First-principles data

Ti3N [R-3c]
functional: PBEsol
volume per atom: 13.4 Å^3/atom

Hf3Mo2Pd [Cmmm], (010) surface, 20.6 Å film
functional: LDA
remark: doubtful: it includes the strain energy of another functional's geometry
γ_surf: 2.93 J/m2

TaNbPd₁₀Ag₄ [Cmmm, no. 65]
functional: PBEsol
near-Fermi-level density of states (DOS, window half-width ≈ 0.4 eV): 0.462 states/eV per atom
isotropic shear modulus μ (Hill approximation): 70.00 GPa
E_Hill: 186.1 GPa
highest Gamma-point phonon wavenumber of the calculated cell: 227.4 cm⁻¹
formation energy referenced to the I4/mmm phases of NbPd₅Ag₂ and TaPd₅Ag₂: -0.078 meV per atom
Poisson's ratio from the Hill-averaged bulk and shear moduli: 0.329

TiTaMo₂ [Cmcm, no. 63]
functional: HSE06
remark: doubtful: it includes the strain energy of another functional's geometry
ΔHf: -0.06 eV per atom

B₃P₂Sb [Imm2, no. 44], substitutional germanium on the boron site (next to 3 P and 1 Sb), 1 in 27
functional: r2SCAN+rVV10
ΔE_sub: 2.31 eV

HgF₂ (mercuric fluoride) [Fm3̄m, no. 225], substitutional indium on the mercury site, 1 in 16
functional: HSE06
calculated largest Eg near the Fermi energy: 2.695 eV
calculated gap between the highest occupied and lowest unoccupied levels: 0.000 eV

SrMoGeO₅ [C2/c, no. 15], neutral hydrogen interstitial defect, 32-atom cell
functional: r2SCAN
net spin magnetization integrated over the cell: 9 μB
maximum atom-resolved spin moment: 1.557 μB

LaRuIrB2 [I-4m2], (100) surface, 3.9 Å film
functional: r2SCAN+SOC
near-Fermi-level density of states (DOS, window half-width ≈ 0.2 eV): 0.613 states/eV per atom

Y₂Ti₂O₅S₂ (YTOS) [I4/mmm, no. 139]
functional: HSE06
volume per atom: 14.7 Å^3/atom

Ba₂MgGa₇ [P4̄m2, no. 115], substitutional tin on the magnesium site, 1 in 4
functional: HISS
near-Fermi-level density of states (DOS, window half-width ≈ 0.4 eV): 0.212 states/eV per atom

Nb₂FeGa₃(101̄0) [P6₃/mmc, no. 194], 8.7 Å film
functional: r2SCAN
near-Fermi-level density of states (DOS, window half-width ≈ 0.2 eV): 0.560 states/eV per atom
spin polarization near EF: -9.42 %

ordered Hg₀.₂₅Zn₀.₇₅Te [R3m, no. 160], substitutional bromine on the tellurium site (site 4 of 4), 1 in 16
functional: r2SCAN
cell length a: 4.406 angstrom
lattice parameter c: 43.51 angstrom
mean distance between the dopant and its 4 nearest neighbours: 2.792 angstrom
atomic volume change ΔΩ/Ω0: 0.861 %